Calculated properties

Within SevenNet-0+D3(BJ) (machine-learned potential), BiSbSi2O7 (space group C2) (remark: doubtful: the cell and its end members may not have kept one structure) is found to have a ΔH_mix relative to Bi2Si2O7 (C2/m) and Sb2Si2O7 (C2/m) of -7.832 meV/atom.